Compound & Space group & System & Theory & Remark & Electron effective mass m* [m_0] \\
\hline
C5H13Cl3N2Cd & P21 & - & optB88-vdW & - & 1.30 \\
As2SeTe2 & R-3m & - & optB88-vdW & - & 0.08 \\
NaCaSbCl$_6$ & P312 & - & HLE17 & - & 1.95 \\
K$_2$Rb$_2$TeSe & Imma & - & GGA-PBEsol & - & 0.30 \\
C2H6Cd & P21/c & +2.25% shear strain between [010] and [100] & r2SCAN+D3(BJ) & - & 0.95 \\
C14H8Se2 & P21/c & -1% biaxial strain in the (100) plane & LDA & - & 2.17 \\
As$_2$S$_3$ & P-1 & +2% (001) biaxial strain & r2SCAN+D3(BJ) & - & 0.85 \\
In$_2$ScB$_2$N$_5$ & R3m & - & MS0 & - & 0.26 \\
HfZrSiO$_6$ & I4mm & in the unit cell of HfZrTiO$_6$ & r2SCAN+rVV10 & - & 0.28 \\
CsICl$_6$ & R-3 & -3% (0001) biaxial strain & r²SCAN & doubtful & 1.31 \\
Mg$_3$Hg$_2$STe$_4$ & R3m & - & HISS & - & 0.13 \\
chloranil (C$_6$Cl$_4$O$_2$) & - & (001) biaxial strain, ε$_∥$ = +1.5%, ε$_⊥$ = 0 & r2SCAN+D3(BJ) & doubtful & 4.06 \\